At the DFT-r2SCAN level, hexagonal zinc telluride [P6_3mc] shows a heat of formation of -0.56 eV atom⁻¹. As measured, ZnTe (cubic, F-43m) has a formation enthalpy of -120 kJ/mol.
At the r2SCAN+rVV10 level, Ga2SiHSe2 [P-3m1] shows a heat of formation of -0.43 eV atom⁻¹.
At the r2SCAN+rVV10 level, Rb3TaS4 [Pnma] shows a heat of formation of -1.50 eV atom⁻¹.
At the vdW-DF3-opt2 level, K2NaBP2 [Ibam] shows a heat of formation of -0.26 eV atom⁻¹.
At the r2SCAN+rVV10 level, Y3Sb5O12 [I-43m] shows a heat of formation of -2.47 eV atom⁻¹.
According to DFT-r2SCAN, LaIr2B2C [I4/mmm] has a heat of formation of -0.64 eV atom⁻¹.
At the r2SCAN+rVV10 level, KIr2Te2 [I4/mmm] (without spin polarization) shows a heat of formation of -0.21 eV atom⁻¹.
At the DFT-r2SCAN level, Heusler LiIrGa2 shows a heat of formation of -0.53 eV atom⁻¹.
According to DFT-r2SCAN, BaTeS3 [Pnma] has a heat of formation of -1.07 eV atom⁻¹.
At the DFT-r2SCAN level, Cs3InF6 [Fm-3m] shows a heat of formation of -2.96 eV atom⁻¹.
At the DFT-r2SCAN level, CaHgSn2O6 [Pmn21] shows a heat of formation of -1.85 eV atom⁻¹.
At the DFT-r2SCAN level, Nb6GeSb [Pm-3] shows a heat of formation of -0.33 eV atom⁻¹.